Computed values

[r2SCAN meta-GGA] Rh₂ZnTe (Fm-3m): theoretical band gap = 0.00 eV
[r2SCAN meta-GGA] sodium metaphosphate (NaPO₃) (P-1): bulk modulus = 49 GPa